First-principles data

Within r2SCAN meta-GGA, an H atom (neighbours Ga at 1.68 Å (which has 3 O), Ga at 1.98 Å (3 O); nearest O at 2.64 and 2.79 Å) at an O vacancy holding one H (charge 0; as H on metal; the missing O was bonded to 1 In and 2 Ga; nearest metals Ga at 1.8 Å, Ga at 2.2 Å, In at 2.4 Å, In at 3.2 Å and In at 3.7 Å) in amorphous InGaZnO4 generated with a cooling rate of 3 K/ps (remark: not checked against measurements; a learned potential made the glass; it may ionize in a larger cell; this form is never the stable one in HSE06) is found to have an isotropic ¹H hyperfine coupling of 9.6 MHz, a principal ¹H hyperfine value (smallest in size) of 8.4 MHz, a principal ¹H hyperfine value (middle in size) of 8.7 MHz and a principal ¹H hyperfine value (largest in size) of 11.8 MHz.
Within LAK on r²SCAN geometries, an H atom (neighbours Ga at 1.62 Å (which has 3 O), Zn at 1.88 Å (3 O); nearest O at 2.55 and 2.72 Å) at an O vacancy holding one H (charge 0; as H on metal; the missing O was bonded to 2 Ga and 1 Zn; nearest metals Ga at 1.7 Å, Ga at 1.9 Å, Zn at 2.0 Å, Zn at 3.1 Å and Ga at 3.3 Å) in amorphous GaZnO_x (Ga/Zn = 2/1) (remark: not checked against measurements; a learned potential made the glass; it may ionize in a larger cell; this form is never the stable one in HSE06) is found to have an isotropic ¹H hyperfine coupling of 98 MHz, a principal ¹H hyperfine value (smallest in size) of 93.0 MHz, a principal ¹H hyperfine value (middle in size) of 96.0 MHz and a principal ¹H hyperfine value (largest in size) of 104 MHz.
Within LAK on r²SCAN geometries, an H atom (neighbours Ga at 1.65 Å (which has 4 O), In at 2.38 Å (3 O); nearest O at 2.71 and 2.73 Å) at an O vacancy holding one H (charge 0; as H on metal; the missing O was bonded to 2 In and 1 Ga; nearest metals Ga at 1.8 Å, In at 2.4 Å, In at 2.5 Å, Ga at 3.1 Å and Zn at 3.2 Å) in amorphous 3:1:2 indium-gallium-zinc oxide (remark: not checked against measurements; a learned potential made the glass; it may ionize in a larger cell; this form is never the stable one in HSE06) is found to have an isotropic ¹H hyperfine coupling of 98 MHz, a principal ¹H hyperfine value (smallest in size) of 92.0 MHz, a principal ¹H hyperfine value (middle in size) of 94.0 MHz and a principal ¹H hyperfine value (largest in size) of 107 MHz.
Within r2SCAN meta-GGA, an H atom (neighbours Ga at 1.70 Å (which has 4 O), In at 2.04 Å (2 O); nearest O at 2.54 and 2.68 Å) at an O vacancy holding one H (charge 0; as H on metal; the missing O was bonded to 1 In, 1 Ga and 1 Zn; nearest metals Ga at 1.7 Å, Zn at 1.9 Å, In at 2.5 Å, In at 3.7 Å and In at 3.9 Å) in amorphous 2:1:1 indium-gallium-zinc oxide (remark: not checked against measurements; a learned potential made the glass; it may ionize in a larger cell; this form is never the stable one in HSE06) is found to have an isotropic ¹H hyperfine coupling of 80.8 MHz, a principal ¹H hyperfine value (smallest in size) of 75.4 MHz, a principal ¹H hyperfine value (middle in size) of 77.2 MHz and a principal ¹H hyperfine value (largest in size) of 89.8 MHz.
Within LAK on r²SCAN geometries, an H atom (nearest O at 0.982 and 2.42 Å; its O has Ga at 1.92 Å (which has 3 O), In at 2.13 Å (6 O)) at an O vacancy with one H 3.1 Å away (charge 0; as a hydroxyl; the missing O was bonded to 1 In and 2 Ga; the metals nearest to the vacant site are Ga at 1.5 Å, Ga at 1.5 Å, Ga at 3.0 Å, In at 3.0 Å and In at 3.4 Å) in amorphous In-Ga oxide (In:Ga = 1:5) (remark: not checked against measurements; a learned potential made the glass; this form is never the stable one in HSE06) is found to have an isotropic ¹H hyperfine coupling of -30.2 MHz, a principal ¹H hyperfine value (smallest in size) of 16.6 MHz, a principal ¹H hyperfine value (middle in size) of -50.0 MHz and a principal ¹H hyperfine value (largest in size) of -57.2 MHz.
An H that isn't a hydroxyl's at an O vacancy holding one H (charge 0; with one electron trapped on metals) in amorphous In-Ga-Zn oxide (In:Ga:Zn = 1:3:6) was studied in r2SCAN meta-GGA (remark: not checked against measurements; a learned potential made the glass; such forms are almost never the stable ones; some sites may ionize in a larger cell), where its isotropic ¹H hyperfine coupling (mean over the 5 sites where it's bonded to 1 In and 1 Zn) equals 71 MHz and its isotropic ¹H hyperfine coupling (mean over the 7 sites where it's bonded to 2 Zn) equals 65 MHz.